WC predicts that stishovite (silicon dioxide) (remark: doubtful: it includes the strain energy of another functional's geometry) has an energy relative to the Cc structure of 56.86 meV/atom.